Compound & Symmetry & Case & Method & Remark & Result \\
\hline
a-SiO$_2$ with 1.4 free OH/nm² & - & one impact of a neutral 50 eV Ar atom, incident along the normal, aimed at a point 0.1 Å from the highest Si atom, on a line that passes 1.28 Å from O at the top and 1.96 Å from H 0.1 Å above the top, slab at 0 K, depths below the host's highest atom, negative above it & r2SCAN molecular dynamics & one trajectory, not a mean; a learned potential made the glass & distance from the projectile to its nearest atom (at 0.8 fs) 3.33 Å; distance from the projectile to its nearest atom (at 5 fs) 2.74 Å; distance from the projectile to its nearest atom (at 9.2 fs) 2.20 Å; distance from the projectile to its nearest atom (at 13.6 fs) 1.79 Å; distance from the projectile to its nearest atom (at 18.4 fs) 1.52 Å; distance from the projectile to its nearest atom (at 20.9 fs) 1.39 Å \\
wurtzite gallium nitride & P6$_3$mc & Cd-Fe pair (Cd$_\text{Ga}$–Fe$_\text{Ga}$), global-minimum configuration found for each charge state & HSE06 & the spin is unsure; not checked against measurements & relaxation volume (charge +1, Fermi level at the valence band top) 8.5 Å³; relaxation volume (charge +1, Fermi level at the conduction band bottom) 14.6 Å³; slope of the formation energy with tensile biaxial strain in the (001) plane (charge +1, Fermi level at the valence band top) -187 meV/%; slope of the formation energy with tensile strain under uniaxial stress along [100] (charge +1, Fermi level at the valence band top, minimum over orientations) -80 meV/%; slope of the formation energy with tensile strain under uniaxial stress along [100] (charge +1, Fermi level at the valence band top, maximum over orientations) -53 meV/% \\